Simulation summary

Be2GaGeSiN5 (space group P2_1) | DD-RSH-CAM with spin-orbit coupling | calculated excess of the least direct gap over the band gap by DD-RSH-CAM: 0.00 eV
ZnTe (space group F-43m) | DD-RSH-CAM with spin-orbit coupling | calculated excess of the least direct gap over the band gap by DD-RSH-CAM: 0.00 eV
LiBa4SbTe3 (space group P3m1) | DD-RSH-CAM with spin-orbit coupling | calculated excess of the least direct gap over the band gap by DD-RSH-CAM: 0.49 eV
RbAgZrSeS2 (space group P2_1/m) | DD-RSH-CAM with spin-orbit coupling | calculated excess of the least direct gap over the band gap by DD-RSH-CAM: 0.08 eV